DFT results

r²SCAN run on AsIn2La5 (#140) finished: D(E) averaged from about 0.4 eV below to about 0.4 eV above EF = 0.891 states/eV per atom
GGA-PBEsol run on Zr4Co7Ge6 (Im-3m), In substituting for Zr, 1 in 8 finished: D(E) averaged from about 0.4 eV below to about 0.4 eV above EF = 0.555 states/eV per atom
r²SCAN run on AlCaGa2InIr (#51) finished: D(E) averaged from about 0.4 eV below to about 0.4 eV above EF = 0.247 states/eV per atom
MS-PBEl run on Al12Ru (#204), neutral C at an interstitial site, cell size N_atoms = 26 finished: D(E) averaged from about 0.4 eV below to about 0.4 eV above EF = 0.309 states/eV per atom
r²SCAN+SOC run on P6Sc5Zr (#12) finished: D(E) averaged from about 0.4 eV below to about 0.4 eV above EF = 0.180 states/eV per atom
r²SCAN+SOC run on AgWZr (#129) finished: D(E) averaged from about 0.4 eV below to about 0.4 eV above EF = 0.587 states/eV per atom
r²SCAN run on Ge3NiPd3Pt2 (#6), substitutional Si on the Pt site (4-fold site), 1 of 8 replaced finished: D(E) averaged from about 0.4 eV below to about 0.4 eV above EF = 0.269 states/eV per atom
DFT-LDA run on Co5Fe2Si (#55), neutral Fe vacancy, cell size N_atoms = 32 finished: D(E) averaged from about 0.4 eV below to about 0.4 eV above EF = 1.059 states/eV per atom, spin polarization ratio near the Fermi energy = -32.36 %, net spin magnetisation per cell = 41.48 μ_B, maximum site-projected spin moment = 2.535 μ_B
r²SCAN+SOC run on ZnAl5S8 (F-43m) (remark: doubtful) finished: D(E) averaged from about 0.4 eV below to about 0.4 eV above EF = 0.153 states/eV per atom
HSE03+SOC run on WReSSe3 (Pmn21) finished: D(E) averaged from about 0.4 eV below to about 0.4 eV above EF = 0.384 states/eV per atom
HSE run on AuIn2 (Fm-3m) finished: D(E) averaged from about 0.4 eV below to about 0.4 eV above EF = 0.278 states/eV per atom
GGA-PBEsol run on Al2Co2Si (#164), substitutional Cd on the Al site, 1 of 12 replaced finished: D(E) averaged from about 0.4 eV below to about 0.4 eV above EF = 0.606 states/eV per atom
r²SCAN run on Ta2W2Se7Te (Pm), Nb substituting for Ta (next to 6 Se), 25% Nb finished: D(E) averaged from about 0.4 eV below to about 0.4 eV above EF = 0.424 states/eV per atom
r²SCAN run on AsPdRu (#216), substitutional Ge on the As site, 1 of 16 replaced finished: D(E) averaged from about 0.4 eV below to about 0.4 eV above EF = 0.508 states/eV per atom
DFT-LDA run on Au12AgZn3 (P4/mmm) finished: D(E) averaged from about 0.4 eV below to about 0.4 eV above EF = 0.287 states/eV per atom
r²SCAN+D3(BJ)-ATM run on Mg5Pt20Sn2Zn13 (#79), close dopant pair finished: D(E) averaged from about 0.4 eV below to about 0.4 eV above EF = 0.214 states/eV per atom
GGA-PBEsol run on Ca5Pb3 (#193), substitutional Ga on the Pb site, 1 of 12 replaced finished: D(E) averaged from about 0.4 eV below to about 0.4 eV above EF = 0.675 states/eV per atom
vdW-DF-cx run on Au finished: D(E) averaged from about 0.4 eV below to about 0.4 eV above EF = 0.291 states/eV per atom
GGA-PBEsol run on Pt3Sn4 (#166), neutral Sn vacancy (6-fold site), cell size N_atoms = 28 finished: D(E) averaged from about 0.4 eV below to about 0.4 eV above EF = 0.364 states/eV per atom
optPBE-vdW run on Ga9La3Mg2 (#12), neutral interstitial Mg, cell size N_atoms = 28 finished: D(E) averaged from about 0.4 eV below to about 0.4 eV above EF = 0.348 states/eV per atom
vdW-DF2 run on Cr2N5TiW2 (#156) finished: D(E) averaged from about 0.4 eV below to about 0.4 eV above EF = 0.683 states/eV per atom
GGA-PBEsol run on CoFeGaNi (#119), substitutional Ru on the Co site, 1 of 8 replaced finished: D(E) averaged from about 0.4 eV below to about 0.4 eV above EF = 0.703 states/eV per atom, spin polarization ratio near the Fermi energy = -40.65 %, net spin magnetisation per cell = 31.53 μ_B, maximum site-projected spin moment = 2.708 μ_B
r²SCAN+rVV10 run on Pd6Sb2Si (#157), substitutional Pb on the Sb site, 1 of 12 replaced finished: D(E) averaged from about 0.4 eV below to about 0.4 eV above EF = 0.307 states/eV per atom
SOGGA run on ScHfGa6 (P4/mmm) finished: D(E) averaged from about 0.4 eV below to about 0.4 eV above EF = 0.324 states/eV per atom